- K$_3$BSe$_3$ (C2/c, no. 15): r2SCAN+rVV10 energy spacing of the two uppermost valence bands 0.00 eV
- RbNaTlBi (R3m, no. 160): r2SCAN+rVV10 energy spacing of the two uppermost valence bands 0.47 eV